## GaSb(110) clean surface, neutral Si atom on Sb's site, 1.58 nm² cell
RPBE//r2SCAN+rVV10 results
remark: r2SCAN+rVV10 missed its lab check
segregation energy from the sixth atomic layer to the top atomic layer (negative if favourable): 0.71 eV
segregation energy from the sixth atomic layer to the second atomic layer (negative if favourable): 0.06 eV
segregation energy from the sixth atomic layer to the third atomic layer (negative if favourable): 0.09 eV
segregation energy from the sixth atomic layer to the fourth atomic layer (negative if favourable): 0.00 eV

## GaP(110) clean surface, neutral Zn atom on Ga's site, 1.25 nm² cell
r2SCAN+rVV10 results
remark: this method missed its lab check
segregation energy from the sixth atomic layer to the top atomic layer (negative if favourable): -0.27 eV
segregation energy from the sixth atomic layer to the second atomic layer (negative if favourable): -0.03 eV
segregation energy from the sixth atomic layer to the third atomic layer (negative if favourable): -0.06 eV
segregation energy from the sixth atomic layer to the fourth atomic layer (negative if favourable): -0.02 eV

## InSb(110) clean surface, neutral Bi atom on Sb's site, 1.80 nm² cell
rev-vdW-DF2//r2SCAN+rVV10 results
remark: r2SCAN+rVV10 missed its lab check
segregation energy from the sixth atomic layer to the top atomic layer (negative if favourable): -0.25 eV
segregation energy from the sixth atomic layer to the second atomic layer (negative if favourable): -0.03 eV
segregation energy from the sixth atomic layer to the third atomic layer (negative if favourable): -0.03 eV
segregation energy from the sixth atomic layer to the fourth atomic layer (negative if favourable): -0.01 eV